{"formula": "Ge", "sg": "Fd-3m", "case": "ordered alloy with P on 1 of 16 Ge sites, cell formula Ge15P, SG F-43m, charge 0, shear plane (111), shear direction [11-2], other σij = 0", "xc": "DFT-r2SCAN", "true shear stress (at 21% shear strain) [GPa]": 4.74, "true shear stress (at 24.5% shear strain) [GPa]": 5.18, "true shear stress (at 28% shear strain) [GPa]": 5.41, "true shear stress (at 31.5% shear strain) [GPa]": 5.44, "true shear stress (at 35% shear strain) [GPa]": 5.54, "true shear stress (at 38.5% shear strain) [GPa]": 5.66}